crystal & space group & system & theory & remark & result \\
\hline
La$_{2}$Rh$_{3}$ZnSi$_{4}$ & P$\bar{4}$m2 & neutral Zn-on-Si antisite defect (site 1 of 3), 40-atom cell & HISS & - & average DOS within approximately ±0.4 eV of the Fermi level 0.482 states/eV per atom \\
Y$_{2}$H$_{2}$BrI$_{3}$ & P3m1 & neutral H monovacancy (site 1 of 2), 32-atom cell & rev-vdW-DF2 & - & total magnetic moment per cell 1.001 Bohr magnetons; highest spin magnetic moment among all atomic sites 0.175 Bohr magnetons \\
AgInSeTe & R3m & - & BEEF-vdW & doubtful: it includes the strain energy of another functional's geometry & E$_{f}$ -0.25 eV/atom \\
CaTlI3 & P21/m & sheet, 3 layers & HSE06 & - & EA 2.39 eV \\
W$_{3}$P$_{2}$N & P$\bar{6}$2c & - & mBEEF & - & average DOS within approximately ±0.4 eV of the Fermi level 0.473 states/eV per atom \\
B$_{2}$CS & I$\bar{4}$2d & - & rMGGAC & - & median energy of optical transitions 8.252 eV \\
RuTlOCl4 & - & neutral Tl vacancy in a sheet, 28-atom cell & LDA & - & average DOS within approximately ±0.4 eV of the Fermi level 0.547 states/eV per atom \\
Mn$_{2}$PtCu & F222 & - & optB86b-vdW & not the ground state & net magnetization 1.95 μB/atom \\